{"compound": "cubic In2Ge2O7", "method": "r²SCAN", "r2SCAN Boltzmann-transport lattice thermal conductivity κl along the best-conducting direction at 300 K [W m-1 K-1]": 2.66}
{"compound": "HgZn2Te3", "space_group": "Imm2", "system": "temperature: 300", "method": "r2SCAN+rVV10", "r2SCAN Boltzmann-transport lattice thermal conductivity κl along the best-conducting direction at 300 K [W m-1 K-1]": 2.57, "isotopically pure average lattice thermal conductivity at 300 K (r2SCAN, BTE) [W m-1 K-1]": 2.14, "proportion of heat-carrying phonon scattering due to four-phonon interactions in an r2SCAN BTE calculation at 300 K [%]": 29.5, "Λ50 at 300 K (phonon BTE, r2SCAN) [nm]": 53.1, "r2SCAN phonon thermal conductivity in the a direction at 300 K from Boltzmann transport theory [W m-1 K-1]": 1.83, "phonon thermal conductivity along b at 300 K from r²SCAN Boltzmann transport calculations [W m-1 K-1]": 2.57}
{"compound": "B1 BaTe", "system": "temperature: 300", "method": "r²SCAN", "r2SCAN Boltzmann-transport lattice thermal conductivity κl along the best-conducting direction at 300 K [W m-1 K-1]": 8.32, "isotopically pure average lattice thermal conductivity at 300 K (r2SCAN, BTE) [W m-1 K-1]": 8.54, "proportion of heat-carrying phonon scattering due to four-phonon interactions in an r2SCAN BTE calculation at 300 K [%]": 22.0, "Λ50 at 300 K (phonon BTE, r2SCAN) [nm]": 37.6, "r2SCAN phonon thermal conductivity in the a direction at 300 K from Boltzmann transport theory [W m-1 K-1]": 8.32, "phonon thermal conductivity along b at 300 K from r²SCAN Boltzmann transport calculations [W m-1 K-1]": 8.32}
{"compound": "stannite CuZn2GaSe4", "method": "r2SCAN+rVV10", "r2SCAN Boltzmann-transport lattice thermal conductivity κl along the best-conducting direction at 300 K [W m-1 K-1]": 10.91}
{"compound": "CdZn4O5", "space_group": "I-4m2", "method": "r²SCAN", "r2SCAN Boltzmann-transport lattice thermal conductivity κl along the best-conducting direction at 300 K [W m-1 K-1]": 18.78}
{"compound": "ScGa(BO3)2", "space_group": "R-3", "method": "r²SCAN", "r2SCAN Boltzmann-transport lattice thermal conductivity κl along the best-conducting direction at 300 K [W m-1 K-1]": 15.19}
{"compound": "SrCa5O6", "space_group": "C2/m", "method": "r²SCAN", "r2SCAN Boltzmann-transport lattice thermal conductivity κl along the best-conducting direction at 300 K [W m-1 K-1]": 9.55}
{"compound": "Cu2ZnSiTe2S2", "space_group": "C2", "method": "r2SCAN+rVV10", "r2SCAN Boltzmann-transport lattice thermal conductivity κl along the best-conducting direction at 300 K [W m-1 K-1]": 6.37, "increase in lattice thermal conductivity on isotopic purification at 300 K (dispersion-corrected r2SCAN) [%]": 1.76}